At the HSE06 ΔSCF on r²SCAN+rVV10 geometries level, a surface Zr atom (bonded to 6 O, and to Cl of the adsorbate; 1.1 Å below the adsorbate-free surface's top heavy atom) beside reacted SiMe3Cl (split into C3H9Si (on O) and Cl (on Zr)) on bare, unpassivated (001) surface of the monoclinic polymorph of ZrO2 (0.93 nm⁻² coverage) (remark: its lab check passed, but had no case like this; the surface is metastable, as it has a lower form; other products may be lower; less sure for a transition metal in a compound) shows a ΔBE(Zr 3d5/2) vs. the substrate peak of -0.14 eV.